DFT results

## C5H13Cl3N2Zn (space group P21, monoclinic), pressure: 8 GPa
r²SCAN+D3(BJ) results
electron effective mass m*: 1.48 m_0

## Al5GaN5As (space group P1)
r²SCAN+D4+SOC results
electron effective mass m*: 0.27 m_0

## TiScY2O6 (space group R-3, rhombohedral)
LDA+U results
electron effective mass m*: 0.74 m_0

## ordered W0.5Mo0.5S0.5Se1.5 (space group Pm, monoclinic), -0.8% strain applied along the [010] axis
mBJ results
remark: doubtful
electron effective mass m*: 0.68 m_0

## SnZnSSe (space group P63mc, hexagonal), ε_biax = +0.5% in the (0001) plane
r²SCAN+rVV10 results
electron effective mass m*: 0.43 m_0

## C13H10N4O5 (space group C2, monoclinic)
r²SCAN+D3(BJ) results
remark: doubtful: the k-points may have missed a band edge, or a crossing of bands
electron effective mass m*: 3.88 m_0

## PbSrO2 (space group P-3m1, trigonal)
DFT-r2SCAN results
electron effective mass m*: 0.53 m_0

## TlTaF6 (space group R-3m)
DFT-r2SCAN results
remark: doubtful
electron effective mass m*: 5.22 m_0

## C5H8Te3 (space group C2/c), at 6 GPa
HSE06+D3 results
electron effective mass m*: 0.32 m_0

## ordered PbHg3Se2Te1.5S0.5 (space group Fmm2, orthorhombic)
DFT-PBEsol results
remark: doubtful: the gap is so narrow that the bands may be inverted
electron effective mass m*: 0.18 m_0

## Rb4HfS4 (space group I-42m)
DFT-PBEsol results
electron effective mass m*: 0.58 m_0

## Al2LuLaO6 (space group P4/mmm, tetragonal), pressure: 12 GPa
DFT-PBEsol results
electron effective mass m*: 0.47 m_0

## B7N4P3 (space group I-4m2)
TASK results
electron effective mass m*: 0.78 m_0

## Hf4O4TeS3 (space group I4mm, tetragonal)
rev-vdW-DF2 results
remark: doubtful
electron effective mass m*: 0.39 m_0

## Mg2SnO4 (space group I-42d)
DFT-r2SCAN results
electron effective mass m*: 0.34 m_0

## Tl2TeCl4I2 (space group I4/m)
DFT-PBEsol results
electron effective mass m*: 0.69 m_0